r2SCAN+U predicts that the (010) facet of Ag₂ZnFeF₇ weberite (outermost layer a half layer of F, subsurface a half layer of AgZn, a half layer of F and 2 F) has a tensile surface stress τ averaged over in-plane directions of 0.4 N/m.
DD-RSH-CAM predicts that interstitial H in CuPt2S4 (space group P2/m) has a trap level E_t − E_v (+/0) of 0.84 eV and a donor ionization energy (+/0) of 0.01 eV.